Computed values

β-Ga2O3 in C2/m, monoclinic, pair made of a S atom occupying an O lattice site and a Ga vacancy, CN(Ga site) = 4 O at 1.84 Å on average, CN(O site) = 3 Ga at 1.91 Å on average, total moment 0 μ_B in the -1 charge state and 1 μ_B in the -2 charge state, using the metastable structure of the -1 charge state; HISS (remark: the same atoms are lower as another defect; a lower electronic state was found; one charge is never the lowest (negative U); the host also self-traps holes; such values missed their lab check); Eem for hole capture at q = -2 (vertical, if radiative) 0.60 eV
Ge(100)-(2×1), with one Br on each dimer atom, etch step (*Ge)2(*GeBr)GeBr + HF(g) → (*Ge)2(*GeBr)GeF + HBr(g) (HF replacing Br), 1.28 nm² cell; r²SCAN+rVV10 (remark: its k-points omit Γ, so the gap may be too wide); highest occupied level of the slab relative to the vacuum level before reaction -6.04 eV; vacuum-referenced lowest unoccupied eigenvalue of the slab prior to the step -4.78 eV; highest occupied orbital energy ε_HOMO of the slab relative to E_vac (post-step, any volatile product removed) -6.15 eV